Relaxed structures from a DFT study of these cases:
- a Ga vacancy with added 2 H near the interface of Al2SiO5 on GaN(0001)
- a Ga vacancy near the interface of Al2SiO5 on GaN(0001)

They can include metastable forms and reference structures, such as a clean host or a free molecule. Learned potentials proposed many of the starting structures, and made any amorphous part.

A periodic cell (Al30Ga74H6N75O76Si15, charge +1, net moment 2 μB), relaxed in r2SCAN:
276
Lattice="11.4785 0 0 -0.4415 11.47 0 0.5053 -0.5656 23.5528" pbc="T T T"
N 3.59 0.929 0.021
N 7.242 8.613 0.036
N 0.997 10.141 0.032
N 0.472 1.669 0.055
N 2.699 3.968 0.079
N 8.078 5.558 0.072
N 10.286 7.851 0.054
N 9.385 10.878 0.071
Ga 8.461 0.729 0.49
Ga 5.386 1.497 0.487
Ga 7.575 3.737 0.536
Ga 3.639 7.539 0.522
Ga 5.851 9.841 0.546
Ga 10.689 3.009 0.637
Ga 4.51 4.519 0.568
Ga 1.417 5.298 0.613
Ga 9.883 6.009 0.594
Ga 6.701 6.834 0.61
Ga 0.587 8.338 0.643
Ga 2.82 10.56 0.575
Ga 2.246 2.196 0.677
Ga 8.942 9.087 0.708
Ga -0.327 11.384 0.708
N 8.475 0.692 2.477
N 5.399 1.449 2.473
N 7.604 3.743 2.506
N 4.513 4.502 2.549
N 3.618 7.568 2.531
N 5.85 9.89 2.517
N 2.759 10.626 2.545
N 2.295 2.195 2.606
N 10.694 2.984 2.588
N 1.428 5.299 2.57
N 9.833 6.044 2.559
N 6.729 6.816 2.577
N 0.564 8.34 2.581
N 8.954 9.106 2.628
N -0.341 11.383 2.63
Ga 5.84 3.23 3.14
Ga 4.95 6.294 3.139
Ga 6.72 0.194 3.158
Ga 3.647 0.93 3.184
Ga 0.532 1.705 3.239
Ga 8.916 2.471 3.163
Ga 2.747 4 3.171
Ga 11.146 4.77 3.202
Ga 8.056 5.526 3.155
Ga 1.88 7.065 3.211
Ga 10.277 7.821 3.217
Ga 7.162 8.607 3.177
Ga 4.084 9.353 3.152
Ga 1.008 10.12 3.224
Ga 9.355 10.904 3.213
N 6.724 0.191 5.128
N 8.929 2.468 5.127
N 5.844 3.234 5.107
N 2.74 3.995 5.137
N 8.059 5.522 5.12
N 4.948 6.301 5.13
N 7.161 8.611 5.135
N 4.076 9.367 5.125
N 3.636 0.94 5.152
N 0.543 1.7 5.191
N 11.149 4.763 5.156
N 1.864 7.066 5.164
N 10.27 7.833 5.173
N 0.993 10.126 5.179
N 9.37 10.897 5.165
Ga 4.514 4.513 5.711
Ga 6.721 6.808 5.692
Ga 3.633 7.588 5.73
Ga 11.578 -0.085 5.819
Ga 8.489 0.695 5.784
Ga 5.396 1.463 5.767
Ga 2.314 2.216 5.8
Ga 10.692 2.981 5.779
Ga 7.604 3.739 5.752
Ga 1.435 5.276 5.782
Ga 9.824 6.04 5.762
Ga 0.556 8.348 5.816
Ga 8.929 9.107 5.779
Ga 5.833 9.876 5.771
Ga 2.758 10.629 5.807
N 4.454 4.314 7.647
N 6.935 6.873 7.618
N 8.503 0.69 7.74
N 5.384 1.467 7.725
N 10.702 2.979 7.736
N 7.61 3.731 7.717
N 1.439 5.279 7.741
N 9.846 6.039 7.713
N 3.599 7.621 7.689
N 8.942 9.105 7.742
N 5.826 9.88 7.736
N 11.573 -0.095 7.79
N 2.305 2.204 7.78
N 0.578 8.358 7.777
N 2.753 10.618 7.781
H 4.32 6.948 7.946
Ga 6.727 0.205 8.345
Ga 8.086 5.501 8.325
Ga 3.642 0.926 8.412
Ga 0.519 1.695 8.396
Ga 8.948 2.469 8.377
Ga 5.862 3.236 8.39
Ga 2.714 4.003 8.424
Ga 11.157 4.755 8.364
Ga 1.872 7.05 8.403
Ga 10.279 7.827 8.359
Ga 7.164 8.633 8.379
Ga 4.081 9.36 8.438
Ga 9.358 10.879 8.427
Ga 0.994 10.142 8.472
H 4.845 6.167 9.508
N 8.075 5.544 10.24
N 6.714 0.224 10.266
N 8.95 2.49 10.338
N 5.818 3.264 10.325
N 11.172 4.755 10.314
N 1.9 7.053 10.331
N 10.303 7.812 10.294
N 7.139 8.57 10.306
N 3.64 0.912 10.384
N 0.501 1.691 10.359
N 2.741 4.004 10.381
N 4.071 9.294 10.383
N 9.31 10.857 10.406
N 4.93 6.243 10.52
N 0.979 10.171 10.485
Ga 5.405 1.453 10.949
Ga 2.282 2.194 10.898
Ga 7.606 3.79 10.873
Ga 9.839 6.041 10.866
Ga 6.749 6.785 10.911
Ga 0.572 8.326 10.947
Ga 5.841 9.887 10.912
Ga 8.441 0.712 10.973
Ga 10.701 3.005 10.99
Ga 1.431 5.302 10.989
Ga 8.916 9.021 11.011
Ga 11.487 -0.065 11.059
Ga 4.493 4.453 11.113
Ga 2.809 10.591 11.126
Ga 3.603 7.556 11.172
H 9.009 8.642 12.486
O 6.012 10.365 12.612
O 7.566 3.832 12.713
O 9.792 5.674 12.706
O 6.843 6.408 12.69
O 0.933 8.178 12.747
O 8.349 1.085 12.837
O 5.452 1.818 12.801
O 2.232 2.086 12.754
O 11.087 0.371 12.908
O 11.1 3.155 12.888
O 1.186 5.445 12.883
O 3.554 7.089 12.933
O 3.306 10.391 12.882
O 4.149 4.147 12.953
Al 7.11 2.257 13.421
Al 0.614 1.775 13.528
Al 11.132 4.827 13.51
Al 8.194 5.43 13.525
Al 3.861 2.221 13.626
Al 2.157 6.627 13.839
Al 9.505 0.179 13.895
O 8.139 10.088 14.014
Si 6.452 10.082 14.102
Si 0.542 8.811 14.182
Al 6.351 7.04 14.303
O 1.329 10.193 14.438
Si 2.873 10.765 14.379
Si 4.284 4.742 14.491
O 10.485 8.879 14.478
O 3.46 0.862 14.632
O 8.126 7.028 14.634
O 5.936 8.651 14.617
O 8.781 4.465 14.876
O 5.569 5.585 14.858
Al 8.831 8.63 14.865
O 7.101 2.411 15.086
O 2.956 5.498 15.132
O 1.149 7.534 15.085
O 6.475 -0.275 15.162
O 0.795 1.741 15.198
O 4.087 3.228 15.163
O 11.203 5.243 15.282
O 9.73 0.763 15.469
O 3.553 10.259 15.844
Si 9.771 4.753 16.047
Al 0.092 6.758 16.449
O 8.619 9.241 16.429
Al 1.068 0.838 16.584
Si 6.675 2.445 16.585
Al 5.614 -0.372 16.655
Al 3.635 2.409 16.793
O 5.31 1.525 16.855
O 10.111 3.373 16.881
O 0.757 10.589 16.874
Al 9.497 1.369 17.02
O 1.775 3.516 17.009
Al 2.777 5.052 17.006
O 9.694 6.117 16.962
O 6.614 3.903 17.222
O 2.695 0.982 17.306
O 1.458 6.192 17.435
O 11.148 8.162 17.397
Al 2.655 10.638 17.391
O 7.78 1.613 17.527
Al 11.716 3.247 17.739
O 3.887 6.619 17.702
O 6.705 6.797 17.726
O 4.018 3.899 17.771
Si 8.14 9.711 17.842
O 6.527 10.139 17.758
O 11.312 1.395 17.895
Si 0.384 9.434 17.97
O 9.364 -0.271 18.238
Al 8.425 6.745 18.231
O 2.018 9.065 18.194
O 4.206 10.811 18.215
Si 5.319 6.912 18.526
Al 2.41 7.341 18.456
Al 5.578 4.097 18.603
O 8.433 8.453 18.834
O 11.316 4.111 19.197
Al 5.438 10.077 19.221
O 11.238 10.197 19.213
Al 10.748 0.152 19.261
O 8.813 5.314 19.272
O 4.962 8.315 19.285
Al 7.541 1.726 19.383
O 9.162 2.546 19.451
O 6.206 2.822 19.639
O 5.393 5.599 19.555
Si 9.746 4.096 19.674
O 7.089 0.079 19.955
O 2.067 6.97 20.057
O 10.68 0.903 20.91
O 5.353 10.031 21.086
O 1.748 -0.367 21.293
O 7.662 1.962 21.345
O 1.417 2.568 21.295
O 10.101 3.819 21.302
O 2.331 4.727 21.299
O 9.39 7.304 21.29
O 6.359 7.5 21.342
O 8.047 9.866 21.34
O 4.611 2.609 21.412
O 0.235 8.65 21.445
O 2.933 9.05 21.357
Al 9.433 2.14 21.538
Si 6.242 2.932 21.508
Al 0.457 4.232 21.542
O 6.701 4.475 21.501
Al 5.677 5.876 21.499
O 0.278 6.022 21.463
Si 2.426 6.354 21.493
O 4.058 6.68 21.503
Al 4.612 8.439 21.514
Si 6.758 10.811 21.474
Al 7.935 8.146 21.681
Al 0.833 0.993 21.752
Al 3.05 3.205 21.782
Si 10.876 7.318 21.847
Si 1.522 9.595 21.805
H 4.047 0.366 22.553
H 8.546 5.004 22.604
H 9.895 10.238 22.604
N 7.182 -0.338 23.251
N 9.468 1.935 23.432
N 6.317 2.694 23.417
N 2.316 6.525 23.366
N 11.695 4.171 23.499
N 5.479 5.72 23.529
N 4.632 8.741 23.489

A periodic cell (Al30Ga74H6N75O76Si15, charge +1, net moment 2 μB), relaxed in r2SCAN:
276
Lattice="11.4785 0 0 -0.4415 11.47 0 0.5053 -0.5656 23.5528" pbc="T T T"
N 3.591 0.924 0.025
N 7.242 8.608 0.038
N 0.998 10.135 0.035
N 0.473 1.664 0.057
N 2.7 3.963 0.083
N 8.08 5.553 0.075
N 10.287 7.846 0.058
N 9.387 10.873 0.072
Ga 8.463 0.724 0.491
Ga 5.387 1.493 0.489
Ga 7.576 3.732 0.539
Ga 3.641 7.534 0.528
Ga 5.852 9.835 0.549
Ga 10.691 3.004 0.64
Ga 4.511 4.515 0.574
Ga 1.42 5.294 0.621
Ga 9.884 6.004 0.598
Ga 6.702 6.829 0.614
Ga 0.589 8.332 0.648
Ga 2.821 10.554 0.58
Ga 2.248 2.192 0.681
Ga 8.943 9.082 0.71
Ga -0.326 11.38 0.71
N 8.477 0.688 2.477
N 5.401 1.444 2.474
N 7.605 3.737 2.509
N 3.621 7.563 2.535
N 5.851 9.884 2.519
N 2.761 10.62 2.548
N 2.298 2.192 2.61
N 10.696 2.98 2.591
N 4.515 4.498 2.554
N 1.433 5.295 2.578
N 9.836 6.039 2.562
N 6.731 6.811 2.58
N 0.567 8.333 2.586
N 8.956 9.101 2.63
N -0.339 11.379 2.631
Ga 5.841 3.224 3.146
Ga 4.952 6.289 3.149
Ga 6.721 0.189 3.158
Ga 3.649 0.925 3.186
Ga 0.534 1.7 3.241
Ga 8.918 2.466 3.163
Ga 2.752 3.995 3.181
Ga 11.15 4.766 3.205
Ga 8.058 5.52 3.156
Ga 1.886 7.062 3.221
Ga 10.28 7.816 3.219
Ga 7.164 8.602 3.178
Ga 4.085 9.346 3.159
Ga 1.009 10.116 3.226
Ga 9.357 10.899 3.214
N 6.727 0.185 5.127
N 8.932 2.463 5.127
N 5.843 3.226 5.114
N 2.749 3.99 5.149
N 8.063 5.515 5.121
N 4.953 6.291 5.137
N 7.163 8.607 5.137
N 4.077 9.358 5.133
N 3.636 0.934 5.152
N 0.545 1.696 5.193
N 11.155 4.759 5.158
N 1.875 7.064 5.176
N 10.274 7.829 5.174
N 0.993 10.121 5.181
N 9.371 10.893 5.165
Ga 4.519 4.501 5.724
Ga 6.726 6.803 5.691
Ga 11.579 -0.088 5.82
Ga 8.49 0.691 5.784
Ga 5.397 1.452 5.767
Ga 2.315 2.21 5.803
Ga 10.694 2.978 5.779
Ga 7.606 3.732 5.751
Ga 1.441 5.273 5.787
Ga 9.828 6.035 5.761
Ga 3.648 7.578 5.753
Ga 0.56 8.344 5.819
Ga 8.932 9.104 5.778
Ga 5.833 9.872 5.772
Ga 2.757 10.625 5.808
N 6.937 6.867 7.618
N 8.501 0.688 7.74
N 5.383 1.454 7.722
N 10.703 2.979 7.736
N 7.606 3.723 7.716
N 4.501 4.424 7.696
N 1.449 5.28 7.745
N 9.85 6.034 7.712
N 3.596 7.642 7.716
N 8.941 9.103 7.739
N 5.822 9.877 7.736
N 11.57 -0.094 7.79
N 2.309 2.212 7.781
N 0.574 8.358 7.78
N 2.742 10.629 7.78
H 4.791 5.335 8.044
H 4.324 7.032 8.081
Ga 6.723 0.202 8.342
Ga 8.09 5.492 8.316
Ga 3.638 0.93 8.411
Ga 0.526 1.696 8.392
Ga 8.949 2.467 8.375
Ga 5.853 3.208 8.376
Ga 2.732 4 8.412
Ga 11.165 4.753 8.362
Ga 1.869 7.054 8.41
Ga 10.275 7.825 8.356
Ga 7.16 8.633 8.37
Ga 4.07 9.385 8.441
Ga 9.357 10.879 8.424
Ga 0.988 10.143 8.472
N 8.077 5.539 10.232
N 6.711 0.224 10.266
N 8.947 2.492 10.338
N 5.811 3.259 10.316
N 11.173 4.755 10.314
N 1.891 7.057 10.338
N 10.295 7.812 10.293
N 7.139 8.579 10.296
N 3.635 0.916 10.384
N 0.498 1.692 10.357
N 2.739 4.004 10.374
N 4.063 9.308 10.385
N 9.306 10.859 10.404
N 0.973 10.174 10.486
N 4.927 6.259 10.687
Ga 5.401 1.451 10.949
Ga 2.277 2.196 10.897
Ga 7.596 3.788 10.866
Ga 9.839 6.04 10.863
Ga 6.763 6.793 10.878
Ga 0.56 8.331 10.948
Ga 5.837 9.888 10.911
Ga 8.437 0.714 10.97
Ga 10.698 3.005 10.987
Ga 1.431 5.302 10.987
Ga 8.913 9.026 11.008
Ga 11.482 -0.062 11.057
Ga 4.484 4.44 11.107
Ga 2.801 10.602 11.129
Ga 3.578 7.585 11.182
H 9.006 8.648 12.484
O 6.004 10.36 12.614
O 7.549 3.836 12.709
O 9.787 5.669 12.703
O 6.849 6.431 12.673
O 0.911 8.179 12.747
O 8.342 1.087 12.836
O 5.444 1.814 12.801
O 2.224 2.077 12.753
O 11.079 0.369 12.907
O 11.097 3.153 12.887
O 1.187 5.443 12.884
O 3.297 10.394 12.884
O 4.128 4.131 12.956
O 3.54 7.127 12.954
Al 7.102 2.257 13.42
Al 0.607 1.771 13.528
Al 11.129 4.824 13.507
Al 8.188 5.423 13.52
Al 3.852 2.215 13.626
Al 9.497 0.178 13.893
Al 2.152 6.618 13.852
O 8.13 10.087 14.014
Si 6.443 10.081 14.104
Si 0.532 8.807 14.185
Al 6.335 7.041 14.29
O 1.321 10.188 14.442
Si 2.864 10.761 14.383
Si 4.278 4.728 14.49
O 10.476 8.873 14.489
O 3.45 0.859 14.637
O 8.112 7.022 14.62
O 5.93 8.65 14.622
O 5.567 5.577 14.834
O 8.773 4.462 14.873
Al 8.82 8.626 14.862
O 7.095 2.408 15.087
O 2.956 5.492 15.136
O 1.14 7.529 15.086
O 6.467 -0.277 15.164
O 0.786 1.735 15.2
O 4.085 3.22 15.168
O 11.197 5.238 15.279
O 9.722 0.756 15.468
O 3.547 10.255 15.847
Si 9.765 4.746 16.043
O 8.602 9.223 16.43
Al 0.084 6.753 16.452
Al 1.062 0.829 16.583
Si 6.669 2.44 16.586
Al 5.608 -0.376 16.659
Al 3.628 2.402 16.798
O 5.305 1.519 16.859
O 10.105 3.366 16.874
O 0.751 10.58 16.877
Al 9.492 1.363 17.019
O 1.773 3.509 17.006
Al 2.774 5.045 17.012
O 9.687 6.112 16.958
O 6.605 3.898 17.222
O 2.687 0.974 17.309
O 1.454 6.187 17.435
O 11.141 8.154 17.405
Al 2.649 10.632 17.395
O 7.776 1.61 17.528
Al 11.711 3.24 17.731
O 3.884 6.611 17.704
O 6.701 6.791 17.726
O 4.012 3.892 17.777
Si 8.133 9.703 17.843
O 6.521 10.135 17.761
O 11.306 1.389 17.892
Si 0.378 9.427 17.975
O 9.361 -0.28 18.234
Al 8.421 6.74 18.233
O 2.013 9.059 18.197
O 4.201 10.806 18.218
Si 5.316 6.906 18.528
Al 2.406 7.335 18.458
Al 5.574 4.091 18.607
O 8.428 8.448 18.838
O 11.312 4.108 19.185
Al 5.434 10.071 19.224
O 11.234 10.193 19.217
Al 10.743 0.147 19.262
O 8.812 5.31 19.273
O 4.959 8.309 19.286
Al 7.54 1.722 19.386
O 9.162 2.542 19.45
O 6.205 2.817 19.641
O 5.39 5.594 19.557
Si 9.747 4.091 19.672
O 7.089 0.076 19.959
O 2.068 6.963 20.06
O 10.68 0.899 20.91
O 5.353 10.026 21.087
O 1.748 -0.372 21.296
O 7.663 1.961 21.347
O 1.417 2.564 21.299
O 10.107 3.815 21.3
O 2.332 4.722 21.304
O 9.391 7.298 21.294
O 6.359 7.495 21.344
O 8.047 9.861 21.341
O 4.612 2.603 21.416
O 0.236 8.645 21.447
O 2.934 9.044 21.359
Al 9.434 2.138 21.539
Si 6.242 2.928 21.512
O 6.701 4.472 21.503
Al 5.676 5.872 21.502
O 0.281 6.018 21.467
Si 2.426 6.349 21.497
O 4.058 6.675 21.507
Al 4.612 8.434 21.519
Si 6.759 10.805 21.476
Al 0.459 4.228 21.552
Al 7.936 8.141 21.683
Al 0.833 0.988 21.753
Al 3.052 3.2 21.787
Si 1.523 9.59 21.808
Si 10.877 7.313 21.851
H 4.047 0.361 22.556
H 8.547 5 22.607
H 9.897 10.232 22.605
N 7.183 -0.342 23.253
N 9.47 1.931 23.433
N 6.318 2.69 23.42
N 2.318 6.52 23.37
N 11.697 4.167 23.505
N 5.48 5.715 23.533
N 4.633 8.736 23.492

A periodic cell (Al30Ga74H6N75O76Si15, charge +1, net moment 2 μB), relaxed in r2SCAN:
276
Lattice="11.4785 0 0 -0.4415 11.47 0 0.5053 -0.5656 23.5528" pbc="T T T"
N 3.596 0.927 0.016
N 0.477 1.667 0.048
N 4.98 6.283 0.007
N 10.292 7.849 0.045
N 7.251 8.613 0.025
N 1.001 10.139 0.024
N 2.706 3.965 0.08
N 8.087 5.555 0.07
N 9.393 10.88 0.059
Ga 8.468 0.729 0.485
Ga 5.392 1.491 0.487
Ga 7.582 3.732 0.533
Ga 3.635 7.544 0.501
Ga 5.858 9.841 0.535
Ga 10.694 3.006 0.632
Ga 4.513 4.506 0.564
Ga 1.421 5.293 0.612
Ga 9.894 6.007 0.589
Ga 6.722 6.839 0.593
Ga 0.588 8.34 0.641
Ga 2.822 10.56 0.568
Ga 2.25 2.19 0.675
Ga 8.953 9.09 0.696
Ga -0.321 11.384 0.703
N 8.482 0.691 2.469
N 5.403 1.448 2.471
N 7.609 3.739 2.501
N 9.844 6.043 2.548
N 5.858 9.891 2.502
N 2.761 10.626 2.535
N 2.301 2.195 2.602
N 10.699 2.982 2.581
N 4.519 4.503 2.579
N 1.434 5.293 2.565
N 6.746 6.819 2.587
N 3.623 7.57 2.553
N 0.569 8.34 2.574
N 8.965 9.107 2.613
N -0.333 11.382 2.621
Ga 4.968 6.301 2.997
Ga 4.094 9.37 3.148
Ga 6.728 0.193 3.157
Ga 3.651 0.929 3.186
Ga 0.535 1.702 3.238
Ga 8.924 2.466 3.164
Ga 5.856 3.217 3.151
Ga 2.74 3.994 3.182
Ga 11.15 4.765 3.203
Ga 8.078 5.513 3.154
Ga 1.869 7.058 3.208
Ga 10.281 7.82 3.217
Ga 7.176 8.625 3.173
Ga 1.012 10.12 3.226
Ga 9.364 10.904 3.21
N 6.733 0.182 5.12
N 3.638 0.941 5.148
N 8.932 2.465 5.122
N 5.851 3.216 5.109
N 2.734 3.98 5.141
N 11.164 4.752 5.15
N 8.095 5.501 5.099
N 1.837 7.058 5.148
N 7.185 8.639 5.112
N 4.082 9.388 5.107
N 0.544 1.695 5.185
N 10.266 7.83 5.166
N 0.998 10.121 5.177
N 9.381 10.905 5.155
N 4.954 6.3 5.378
Ga 4.492 4.412 5.744
Ga 3.554 7.658 5.733
Ga 11.583 -0.086 5.826
Ga 8.494 0.693 5.789
Ga 5.405 1.438 5.776
Ga 2.305 2.198 5.812
Ga 10.694 2.975 5.784
Ga 7.612 3.734 5.766
Ga 1.437 5.268 5.799
Ga 9.852 6.029 5.777
Ga 6.911 6.859 5.753
Ga 0.542 8.349 5.825
Ga 8.948 9.126 5.793
Ga 5.84 9.872 5.783
Ga 2.757 10.638 5.817
H 5.097 6.385 6.409
N 6.796 6.827 7.64
N 8.504 0.69 7.737
N 5.388 1.453 7.723
N 10.703 2.972 7.734
N 7.605 3.728 7.715
N 4.482 4.414 7.707
N 1.44 5.266 7.746
N 9.844 6.025 7.714
N 3.479 7.725 7.653
N 8.941 9.11 7.739
N 5.833 9.871 7.732
N 11.575 -0.097 7.789
N 2.307 2.201 7.781
N 0.565 8.353 7.779
N 2.751 10.624 7.782
H 4.762 5.345 8.029
Ga 6.73 0.19 8.344
Ga 8.026 5.547 8.295
Ga 7.144 8.55 8.343
Ga 3.646 0.926 8.417
Ga 0.523 1.69 8.398
Ga 8.943 2.474 8.375
Ga 5.854 3.217 8.38
Ga 2.726 3.991 8.423
Ga 11.149 4.752 8.366
Ga 1.866 7.033 8.422
Ga 10.257 7.818 8.357
Ga 4.097 9.351 8.446
Ga 9.354 10.869 8.425
Ga 0.993 10.135 8.473
N 8.075 5.537 10.224
N 6.712 0.218 10.266
N 8.945 2.489 10.336
N 5.812 3.252 10.317
N 11.171 4.749 10.316
N 1.885 7.049 10.344
N 10.294 7.806 10.291
N 7.145 8.571 10.287
N 3.637 0.912 10.384
N 0.497 1.686 10.359
N 2.733 3.995 10.38
N 4.069 9.301 10.387
N 9.308 10.858 10.402
N 0.976 10.167 10.485
N 4.924 6.251 10.695
Ga 5.405 1.445 10.949
Ga 2.276 2.187 10.9
Ga 7.597 3.793 10.858
Ga 9.829 6.033 10.854
Ga 6.755 6.787 10.866
Ga 0.555 8.324 10.948
Ga 5.85 9.875 10.904
Ga 8.439 0.711 10.966
Ga 10.695 3 10.986
Ga 1.427 5.294 10.991
Ga 8.907 9.02 11.001
Ga 11.482 -0.07 11.056
Ga 4.484 4.436 11.1
Ga 2.807 10.593 11.123
Ga 3.582 7.573 11.171
H 9.027 8.67 12.483
O 6.006 10.349 12.61
O 7.553 3.832 12.705
O 9.788 5.668 12.7
O 6.857 6.429 12.669
O 8.343 1.082 12.834
O 5.446 1.81 12.803
O 2.225 2.069 12.757
O 0.909 8.179 12.751
O 11.081 0.363 12.908
O 11.096 3.15 12.888
O 1.186 5.44 12.887
O 3.298 10.41 12.884
O 4.127 4.127 12.953
O 3.538 7.128 12.95
Al 7.105 2.257 13.414
Al 0.605 1.768 13.526
Al 11.127 4.823 13.504
Al 8.188 5.425 13.511
Al 3.854 2.216 13.624
Al 2.149 6.624 13.845
Al 9.497 0.173 13.888
O 8.13 10.084 14.022
Si 6.442 10.076 14.101
Si 0.532 8.81 14.187
Al 6.34 7.04 14.279
O 1.322 10.191 14.443
Si 2.863 10.769 14.382
Si 4.277 4.732 14.484
O 10.479 8.874 14.505
O 3.451 0.866 14.649
O 8.115 7.02 14.625
O 5.932 8.646 14.627
O 5.564 5.58 14.832
O 8.77 4.462 14.87
Al 8.819 8.623 14.863
O 7.099 2.403 15.084
O 2.954 5.492 15.132
O 1.144 7.533 15.09
O 6.464 -0.28 15.161
O 0.781 1.736 15.2
O 4.088 3.224 15.168
O 11.195 5.239 15.279
O 9.723 0.751 15.464
O 3.545 10.257 15.847
Si 9.76 4.75 16.038
Al 0.084 6.754 16.446
O 8.605 9.21 16.438
Al 1.06 0.827 16.579
Si 6.668 2.44 16.58
Al 5.602 -0.379 16.651
Al 3.627 2.398 16.787
O 5.306 1.518 16.859
O 10.1 3.369 16.876
O 0.747 10.579 16.877
Al 9.491 1.367 17.009
O 1.769 3.507 16.999
Al 2.77 5.041 16.997
O 9.684 6.112 16.958
O 6.603 3.897 17.219
O 2.684 0.974 17.312
O 1.453 6.183 17.43
O 11.144 8.147 17.416
Al 2.646 10.633 17.393
O 7.778 1.616 17.528
Al 11.708 3.241 17.725
O 3.887 6.619 17.699
O 6.699 6.792 17.733
O 4.006 3.891 17.774
Si 8.132 9.701 17.845
O 6.52 10.132 17.761
O 11.301 1.391 17.89
Si 0.377 9.426 17.975
O 9.357 -0.28 18.234
Al 8.422 6.744 18.226
O 2.013 9.06 18.197
O 4.199 10.804 18.217
Al 2.404 7.335 18.445
Si 5.313 6.909 18.528
Al 5.567 4.092 18.598
O 8.422 8.448 18.848
O 11.315 4.108 19.186
Al 5.434 10.074 19.219
O 11.233 10.194 19.217
Al 10.742 0.148 19.254
O 8.811 5.314 19.272
O 4.959 8.308 19.301
Al 7.539 1.728 19.379
O 9.16 2.546 19.46
O 6.207 2.827 19.643
O 5.383 5.593 19.558
Si 9.748 4.098 19.668
O 7.089 0.083 19.956
O 2.087 6.964 20.051
O 10.682 0.902 20.904
O 5.358 10.029 21.084
O 1.754 -0.368 21.287
O 7.661 1.964 21.349
O 1.421 2.565 21.291
O 10.109 3.825 21.298
O 2.339 4.72 21.3
O 9.401 7.294 21.285
O 6.365 7.491 21.343
O 8.051 9.865 21.335
O 4.614 2.594 21.416
O 0.243 8.649 21.435
O 2.938 9.047 21.351
Al 9.435 2.144 21.527
Si 6.242 2.927 21.505
Al 0.464 4.227 21.538
O 6.693 4.473 21.515
Al 5.675 5.873 21.485
O 0.305 6.026 21.463
Si 2.421 6.348 21.491
O 4.059 6.674 21.523
Al 4.616 8.434 21.497
Si 6.763 10.81 21.469
Al 0.834 0.99 21.744
Al 7.945 8.143 21.662
Al 3.054 3.196 21.78
Si 10.886 7.316 21.84
Si 1.528 9.595 21.797
H 4.054 0.368 22.548
H 8.557 5 22.602
H 9.902 10.243 22.592
N 7.187 -0.34 23.247
N 9.474 1.935 23.423
N 6.321 2.69 23.423
N 2.318 6.521 23.37
N 11.702 4.167 23.493
N 4.636 8.74 23.484
